PET-OMat-S (machine-learned potential) gives TaWNb4 in Cmmm (remark: without LO-TO splitting) a highest zone-center phonon frequency of 194 cm⁻¹.

HSE06 gives Ru5Ge in P2/m (uniaxially strained by +1% along [010]) (remark: without LO-TO splitting) a highest zone-center phonon frequency of 273 cm⁻¹.

PET-OMAD-S (machine-learned potential) gives TiCuPt in P6_3/mmc (remark: without LO-TO splitting) a highest zone-center phonon frequency of 262 cm⁻¹.

PET-MAD-S 1.6 (machine-learned potential) predicts that SrYPt2 in Amm2 (remark: without LO-TO splitting) has a highest zone-center phonon frequency of 168 cm⁻¹.

r²SCAN gives Mn2CoAl in F-43m (+1% strain along [001], no Poisson relaxation) (remark: without LO-TO splitting) a highest zone-center phonon frequency of 333 cm⁻¹.

PBEsol predicts that PtPdAgIn in Pmmm (remark: without LO-TO splitting) has a highest zone-center phonon frequency of 193 cm⁻¹.

vdW-DF-cx predicts that ZnRh2In in Fm-3m (remark: without LO-TO splitting) has a highest zone-center phonon frequency of 214 cm⁻¹.

PET-MAD-S 1.6 (machine-learned potential) gives Ra2SrS3 in Immm (remark: without LO-TO splitting) a highest zone-center phonon frequency of 221 cm⁻¹.

LDA predicts that VGaF6 in R-3 ((0001) in-plane biaxial strain of +2.25%) (remark: doubtful: it relaxed to a cell whose proportions differ from the given one's by over 8%; without LO-TO splitting) has a highest zone-center phonon frequency of 619 cm⁻¹.

SevenNet-0 (machine-learned potential) predicts that Hf2GaBi3 in P-4m2 (external pressure of 3 GPa) (remark: without LO-TO splitting) has a highest zone-center phonon frequency of 160 cm⁻¹.

PBEsol predicts that RhIn2 in P4/mmm (on the lattice of CoIn2) (remark: without LO-TO splitting) has a highest zone-center phonon frequency of 268 cm⁻¹.

r²SCAN predicts that SrSnSO6 in P312 (remark: without LO-TO splitting) has a highest zone-center phonon frequency of 748 cm⁻¹.

rVV10 gives η-Hf3N2 in R-3m (remark: without LO-TO splitting) a highest zone-center phonon frequency of 490 cm⁻¹.

r²SCAN gives Tl2SnPbSe3 in Cm (remark: without LO-TO splitting) a highest zone-center phonon frequency of 173 cm⁻¹.

rVV10 gives Hf2TiS6 in P-3m1 ((0001) in-plane biaxial strain of -2%) (remark: without LO-TO splitting) a highest zone-center phonon frequency of 346 cm⁻¹.

r²SCAN predicts that LuGa2N3 in Imm2 (constrained to the LuAl2N3 lattice) (remark: without LO-TO splitting) has a highest zone-center phonon frequency of 705 cm⁻¹.